Calculated properties

Calculations on ScAgTe2 (P-3m1, no. 164) with HSE06 yield a calculated VBM–CBM gap of 0.91 eV.

Calculations on NiAuIn (F-43m, no. 216) with r²SCAN yield an intrinsic resistivity at 300 K of 6.5 uOhm cm.